{"compound": "NaO4RbSm2", "space_group": "P6_3/mmc", "method": "r2SCAN meta-GGA", "remark": "4f moments left out", "total magnetic moment per atom [μ_B/atom]": 0.00}
{"compound": "AlCu2Te3", "space_group": "Imm2", "method": "r2SCAN meta-GGA", "total magnetic moment per atom [μ_B/atom]": 0.00}
{"compound": "LiLa2AgTe4", "space_group": "P-4", "method": "r2SCAN+rVV10", "total magnetic moment per atom [μ_B/atom]": 0.00}
{"compound": "SrSn3F12", "space_group": "P21", "method": "r2SCAN meta-GGA", "total magnetic moment per atom [μ_B/atom]": 0.00}